compound	symmetry	case	method	result	measured
LaCoNiSi2	I-4m2, tetragonal	-	DFT (r2SCAN)	bulk modulus 121 GPa	-
TiS	R-3m, rhombohedral	-	DFT (PBE)	density 4.35 g/cm³; energy above competing phases 137 meV/atom; cohesive energy 5.52 eV/atom; states at Fermi level 0.86 per eV per atom	TiS (P63/mmc): density 4.57 g/cm³ (x-ray)
TlF3	Fd-3m, cubic	-	DFT (r2SCAN)	computed band gap 2.40 eV	-
CsLiCoS2	P21/c, monoclinic	-	DFT (r2SCAN)	volume 23.0 Å³ per atom	-
Pd2AuIn4Ga2	C2/m	-	DFT (r2SCAN)	density 9.06 g/cm³; energy above competing phases 44 meV/atom; cohesive energy 3.37 eV/atom; states at Fermi level 0.29 per eV per atom	-
Te7SCl2	Cm, monoclinic	start: r²SCAN	GW (G0W0 from r²SCAN)	computed band gap 1.51 eV	-
LiCuPd2Cl6	P-1, triclinic	-	r²SCAN+rVV10	volume 20.7 Å³ per atom	-
Li4Ag2F11	Amm2, orthorhombic	-	DFT (r2SCAN)	lead of the lowest order, collinear or not, over parallel spins 32 meV per magnetic atom	-